DFT results

| Crystal | Space group | Method | Remark | Theoretical smallest direct gap [eV] |
|---|---|---|---|---|
| Ge3Se4Sn | P3m1, No. 156 | rVV10 | doubtful: the gap is so narrow that the bands may be crossed or inverted | 0.942 |